Simulation summary

- a single W adatom at a B step (with a triangular microfacet) of Ir(111): transition-state theory on PBEsol with r²SCAN+rVV10's prefactor (remark: the same calculation in r2SCAN+rVV10 missed its lab check on barriers; the adatom is metastable, as it's lower once it enters or rearranges the surface) rate per path of descending the step by a hop (25 °C) 16 s⁻¹, rate per path of descending the step by a hop (100 °C) 2800 s⁻¹, rate per path of descending the step by a hop (250 °C) 1e+06 s⁻¹, rate per path of descending the step by a hop (400 °C) 2.7e+07 s⁻¹
- isolated Zn adatom at the B-type step (triangular microfacet) on Al(111): transition-state theory on PBEsol with r²SCAN+rVV10's prefactor (remark: the same calculation in r2SCAN+rVV10 missed its lab check on barriers; only a scale, as the barrier is under 3 kT) rate per path of descending the step by a hop (100 °C) 7.9e+10 s⁻¹, rate per path of descending the step by a hop (250 °C) 1.7e+11 s⁻¹, rate per path of descending the step by a hop (400 °C) 2.7e+11 s⁻¹
- Zn monomer at an A step (square microfacet) on Ni(111): transition-state theory on r²SCAN+rVV10 with RPBE's prefactor (remark: this method missed its lab check on barriers) rate per path of descending the step by a hop (25 °C) 2.6e+07 s⁻¹, rate per path of descending the step by a hop (100 °C) 2.4e+08 s⁻¹, rate per path of descending the step by a hop (250 °C) 3.1e+09 s⁻¹, rate per path of descending the step by a hop (400 °C) 1.3e+10 s⁻¹
- single Al adatom at a close-packed step of Rh(100): transition-state theory on RPBE with PBEsol's prefactor (remark: the same calculation in r2SCAN+rVV10 missed its lab check on barriers) rate per path of descending the step by a hop (25 °C) 1.7e-07 s⁻¹, rate per path of descending the step by a hop (100 °C) 0.0015 s⁻¹, rate per path of descending the step by a hop (250 °C) 49 s⁻¹, rate per path of descending the step by a hop (400 °C) 16000 s⁻¹
- In monomer at an A step (square microfacet) on Au(111): transition-state theory on PBEsol with r²SCAN+rVV10's prefactor (remark: the same calculation in r2SCAN+rVV10 missed its lab check on barriers; only a scale, as the barrier is under 3 kT) rate per path of descending the step by a hop (250 °C) 5.9e+10 s⁻¹, rate per path of descending the step by a hop (400 °C) 1.1e+11 s⁻¹
- isolated Mo adatom at the B-type step (triangular microfacet) on Pd(111): transition-state theory on RPBE with PBEsol's prefactor (remark: the same calculation in r2SCAN+rVV10 missed its lab check on barriers; the adatom is metastable, as it's lower once it enters or rearranges the surface; functionals disagree on its spin; the slab's magnetism may be an artefact) rate per path of descending the step by a hop (25 °C) 0.014 s⁻¹, rate per path of descending the step by a hop (100 °C) 12 s⁻¹, rate per path of descending the step by a hop (250 °C) 27000 s⁻¹, rate per path of descending the step by a hop (400 °C) 1.9e+06 s⁻¹